Calculated properties

| Formula | Case | Functional | Remark | Result |
|---|---|---|---|---|
| atomic H coadsorbed with 15.5 preadsorbed Zn atoms per nm² on Ir(111) | 1.03 nm² surface supercell | rev-vdW-DF2 | - | net atoms-in-molecules (AIM) charge of the adsorbate -0.37 e; ΔΦ_ads -0.04 eV; highest-frequency harmonic mode of the adsorbate 951 1/cm |
| WOCl4 on Si(100)-(2×1) with each dimer atom capped by a single H | associative (non-dissociative) adsorption at 0.85 nm⁻² | r2SCAN+rVV10 | the gap nearly closes, so it's sensitive to the cell and method | net QTAIM charge of the adsorbate -0.10 e; adsorption-induced vacuum level shift 0.53 eV |
| OH adsorbed on Si-terminated hexagonal MoSi2(10-11) | - | rev-vdW-DF2 | - | net atoms-in-molecules (AIM) charge of the adsorbate -0.80 e; ΔWF on adsorption, 1.07 nm² per adsorbate -0.24 eV; highest-frequency harmonic mode of the adsorbate 3518 1/cm |
| SiClN(CH3)2 adsorbed on the Co/Si termination of CoSi(100) | - | rev-vdW-DF2 | - | net atoms-in-molecules (AIM) charge of the adsorbate -0.10 e; ΔWF on adsorption, 1.17 nm² per adsorbate -0.54 eV; highest-frequency harmonic mode of the adsorbate 3025 1/cm |
| SiHCl3(ads) on dehydrated amorphous SiO2, 1.4 free OH per 100 Å², strained Si exposed | associative (non-dissociative) adsorption at 0.69 nm⁻² | r2SCAN+rVV10 | one small patch, and a learned potential made the glass; the surface is metastable, as it has a lower form; at best metastable, as a reacted form is lower in r2SCAN+rVV10 | net QTAIM charge of the adsorbate 0.02 e; adsorption-induced vacuum level shift -0.13 eV |
| AlMe2Cl adsorbed on Co(0001), with a full layer of H in fcc hollows | associative (non-dissociative) adsorption at 1.19 nm⁻² | r2SCAN+rVV10 | - | net QTAIM charge of the adsorbate -0.01 e; change in work function on adsorption (ΔΦ) 0.41 eV; modulus of the adsorbate's Hirshfeld-projected spin magnetic moment 0.01 μ_B |
| Si-terminated HfSi(210) (lattice constants b < c < a) with adsorbed CH3N | - | rev-vdW-DF2 | - | net atoms-in-molecules (AIM) charge of the adsorbate -1.34 e; ΔWF on adsorption, 1.07 nm² per adsorbate -0.28 eV; highest-frequency harmonic mode of the adsorbate 2970 1/cm |
| aniline adsorbed on bare bixbyite In2O3(111) | associative (non-dissociative) adsorption at 0.56 nm⁻² | r2SCAN+rVV10 | - | net QTAIM charge of the adsorbate 0.13 e; adsorption-induced vacuum level shift -0.58 eV |
| hydroxylated α-Al2O3(0001) (15.3 bridging OH per nm²) with adsorbed C2H2 | associative (non-dissociative) adsorption at 0.73 nm⁻² | r2SCAN+rVV10 | some Bader basins are ill defined | net QTAIM charge of the adsorbate 0.00 e |
| CCHCH2CCCH2CH2CO adsorbed on Ru(0001) | - | rev-vdW-DF2 | - | net atoms-in-molecules (AIM) charge of the adsorbate -1.26 e; ΔWF on adsorption, 1.02 nm² per adsorbate -0.91 eV; highest-frequency harmonic mode of the adsorbate 3054 1/cm |
| adsorbed H2S on a bare β-Si3N4 (10-10) surface | associative (non-dissociative) adsorption at 0.76 nm⁻² | r2SCAN+rVV10 | - | net QTAIM charge of the adsorbate 0.10 e; adsorption-induced vacuum level shift -1.11 eV |
| OH adsorbed on hydroxylated hexagonal La2O3(0001), with 10.0 OH per nm² | associative (non-dissociative) adsorption at 0.83 nm⁻² | r2SCAN+rVV10 | one of several forms of this termination; the surface is metastable, as it has a lower form | net QTAIM charge of the adsorbate -0.77 e; adsorption-induced vacuum level shift 0.40 eV; modulus of the adsorbate's Hirshfeld-projected spin magnetic moment 0.00 μ_B |